Calculated properties

| compound | space group | functional | formation energy [eV/atom] |
|---|---|---|---|
| Ti₃Ni₃GeSi₂ | P-62m | PET-OMat-S (machine-learned potential) | -0.7 |